Calculated properties

optB88-vdW run on tellurium (Te) [P3_121], sheared by +3% between the [0001] and [1-100] axes finished: energy relative to the unstrained structure = 3.480 meV per atom, tangential stress = 1.094 GPa